DFT results

At the PBEsol+D3 level, H$_3$SBr (space group R3m) (remark: doubtful: it relaxed to a cell whose proportions differ from the given one's by over 8%) shows a bulk modulus of 27 GPa.
According to PET-OMAD-S (machine-learned potential), SnGe$_2$Si$_2$C (space group Cm) has a bulk modulus of 91 GPa.
At the MACE-MPA-0 (machine-learned potential) level, AgAs2CuO4 (space group P1, #1) shows a bulk modulus of 28 GPa.
At the PET-OMat-S (machine-learned potential) level, Mn2NPY (space group Cmcm, #63) shows a bulk modulus of 155 GPa.
According to DFT (PBEsol), SrPt3Si2 (space group P63/mmc) has a bulk modulus of 118 GPa.
According to PET-OMat-S (machine-learned potential), ordered Ti$_3$Te$_{0.5}$Se$_{0.5}$ (space group Pm$\bar{3}$) has a bulk modulus of 101 GPa.
According to HISS, PtPdAgGa (space group P4mm) has a bulk modulus of 152 GPa.
At the DFT (PBEsol) level, CaLaPdAu (space group F$\bar{4}$3m) shows a bulk modulus of 71 GPa.
At the MEAM (force field) level, Fe$_2$CoNi$_4$ (space group I4/mmm) shows a bulk modulus of 189 GPa.
At the HSEsol level, Ca2ScPd4Ge3 (space group P-4m2) shows a bulk modulus of 99 GPa.
At the PET-OMat-S (machine-learned potential) level, BaSrTl$_2$I$_6$ (space group R3) shows a bulk modulus of 13 GPa.
According to MACE-MPA-0 (machine-learned potential), Mg3HgSSe3 (space group Pm) has a bulk modulus of 46 GPa.
According to DFT (PBEsol), ordered PuAs$_{0.25}$P$_{0.75}$ (space group Pm$\bar{3}$m) has a bulk modulus of 88 GPa.
According to PET-OMat-S (machine-learned potential), Sc$_3$FeIn$_3$Ge$_2$ (space group P$\bar{6}$2m) has a bulk modulus of 79 GPa.
According to MACE-MPA-0 (machine-learned potential), Na2Li2IrO4 (space group C2/m) has a bulk modulus of 59 GPa.
At the r2SCAN meta-GGA level, TlHgInBr3Cl3 (space group P1) shows a bulk modulus of 14 GPa.
At the SevenNet-0 (machine-learned potential) level, ordered Pd$_3$Al$_{0.5}$In$_{0.5}$ (space group Fm$\bar{3}$m) shows a bulk modulus of 160 GPa.
At the PET-OMat-S (machine-learned potential) level, Cu$_2$Al$_2$Se$_2$TeS (space group P1) shows a bulk modulus of 63 GPa.
At the DFT (PBEsol) level, CaN2Sn (space group R-3m, #166) shows a bulk modulus of 153 GPa.
According to PET-OMat-S (machine-learned potential), TiIr$_2$RhAl$_4$ (space group R$\bar{3}$m) (remark: not the ground state) has a bulk modulus of 173 GPa.
At the MACE-MPA-0+D3(BJ) (machine-learned potential) level, Sr$_3$Ca$_3$Ga$_4$P$_8$ (space group C2) shows a bulk modulus of 58 GPa.
At the PET-OMat-S (machine-learned potential) level, Ti8CuNi2Pt (space group I4/mmm) shows a bulk modulus of 137 GPa.
At the HSE06 hybrid DFT level, K$_4$Pd$_2$Te$_3$Se (space group Cm) shows a bulk modulus of 24 GPa.
According to EAM (force field), Ti$_3$Mo (space group Imma) (remark: doubtful) has a bulk modulus of 136 GPa.